DFT results

rhombohedral silver antimony telluride (AgSbTe₂) [R3̄m], (112̄0)-oriented surface, 6.5 Å thick layer by DFT-PBE => electron work function 4.60 eV
orthorhombic Pt₂InAs (100) [Pmn2₁], 7.4 Å thick layer by DFT-PBEsol => average DOS within approximately ±0.2 eV of the Fermi level 0.380 states/eV per atom
hexagonal SrGaAl (112̄0) [P6̄m2], 6.6 Å thick layer by PET-MAD-S 1.6 (machine-learned potential) => γ_surf 1.07 J/m²
orthorhombic ZrTiSi₂ [Pmn2₁], Hf_{Zr}, with 12.5% hafnium by DFT-PBE => average DOS within approximately ±0.4 eV of the Fermi level 0.382 states/eV per atom
hexagonal Ta₂NbN₃ [P6̄] by MACE-MPA-0 (machine-learned potential) => shear modulus (VRH average) 99.35 GPa, Young's modulus E in the Hill approximation 273.0 GPa, elastic constant C11 485.4 GPa, elastic constant C12 319.2 GPa, elastic constant C13 266.2 GPa, elastic constant C33 581.4 GPa
tetragonal Cd₂ZnS₂Se [I4̄m2] by DFT (LDA) => calculated maximum gap around the Fermi energy 0.853 eV, calculated gap between the highest occupied and lowest unoccupied levels 0.853 eV
monoclinic In₃Sb₂As [P2₁], Sb_{As} (q = 0), 24-atom cell, μ_i = μ_i(pure element) by r²SCAN+SOC (remark: doubtful: it includes the strain energy of another functional's geometry) => formation enthalpy 0.16 eV
hexagonal RbAu₄In₆ [P6̄m2] by DFT (r2SCAN) (remark: doubtful) => average DOS within approximately ±0.4 eV of the Fermi level 0.304 states/eV per atom
B2 cobalt aluminide, V_{Al} (q = 0), cobalt-rich, 32 atoms/cell by DFT-PBE => formation enthalpy 1.92 eV
tetragonal RuNiSi₄ [P4/mmm], Si_{Ni} (q = 0), 24 atoms/cell by revPBE => average DOS within approximately ±0.4 eV of the Fermi level 0.279 states/eV per atom
arsenic triselenide (As₂Se₃), V_{As} (q = 0) (3-fold site) in a sheet, 30 atoms/cell by DFT-PBE (remark: doubtful) => electron work function 5.19 eV
monoclinic WMoSe₂Te₂ [Pm], ultrathin sheet, 2L by optB88-vdW (remark: doubtful) => electron affinity (EA) 4.03 eV
tetragonal copper aluminum ditelluride (CuAlTe₂) [I4̄2d], (110)-oriented surface, 6.5 Å thick layer by DFT-PBE => mean nearest-neighbour (NN) spacing 2.586 Å, vertical distance between the film's topmost and bottommost nuclei 4.978 Å, shortest interatomic distance d_min 2.557 Å
orthorhombic SnGeSeTe [Pmc2₁], ultrathin sheet, 2L by rev-vdW-DF2 (remark: doubtful) => cleavage energy E_cl 0.49 J/m²
rhombohedral ZnSiSb₂ [R3m] by PET-OMAD-S (machine-learned potential) => shear modulus (VRH average) 18.95 GPa, Young's modulus E in the Hill approximation 50.71 GPa, elastic constant C11 81.65 GPa, elastic constant C12 49.22 GPa, elastic constant C13 29.98 GPa, elastic constant C33 87.78 GPa
GeSi11 [P3m1], Mg substituting for Si (site 9 of 11), 1 in 44 by GFN1-xTB (tight binding) => calculated gap between the highest occupied and lowest unoccupied levels 0.000 eV
Cd2ZnTe3 [P3m1], (11-20) surface, 6.7 Å film by DFT-PBEsol => mean nearest-neighbour (NN) spacing 2.677 Å, vertical distance between the film's topmost and bottommost nuclei 5.004 Å, shortest interatomic distance d_min 2.570 Å
Sr6GaN5 [P63/mcm], neutral Cu interstitial, 24-atom cell by revPBE (remark: doubtful) => total spin magnetic moment of the cell 0.008 Bohr magnetons, max. atomic spin moment m_s 0.002 Bohr magnetons
Bi2SSeTe [R3m], sheet, 3 layers by PBE+D3(BJ) => mean nearest-neighbour (NN) spacing 2.942 Å, out-of-plane distance between the outermost atoms 26.11 Å, mean interlayer spacing ⟨d⟩ 9.587 Å
SrSi [Cmcm], (100) surface, 4.7 Å film by DFT (LDA) => average DOS within approximately ±0.2 eV of the Fermi level 1.250 states/eV per atom
orthorhombic GaAl₂B₂As₅ [Imm2], V_{Al} (q = 0) (site 2 of 2), 50 atoms/cell by DFT-PBEsol => mean outward NN displacement Δr around the defect -0.315 Å, maximum atomic displacement in the host lattice 0.420 Å
triclinic Mg₄SnGeSi₂N₈ [P1] by PBE0 => calculated E_gap 4.91 eV
orthorhombic GeSiO₄ [Cmmm], V_{O} (q = 0) (next to 2 Ge and 1 Si), 48 atoms/cell by HSE06@PBE => calculated maximum gap around the Fermi energy 3.953 eV, calculated gap between the highest occupied and lowest unoccupied levels 3.953 eV
trigonal Cd₃S₂Se [P3̄m1] by DFT (r2SCAN) => E_f -0.71 eV per atom